{"formula": "interstitially incorporated N₂ molecule in amorphous indium-zinc oxide (In:Zn molar ratio of 1:5)", "case": "Fermi level at the bottom of the conduction band, with N₂ gas as the reference state", "xc": "HSE", "remark": "a learned potential made the glass; not checked against measurements; without dispersion", "standard deviation over sites beside voids of the formation energy (charge 0) [eV]": 0.49}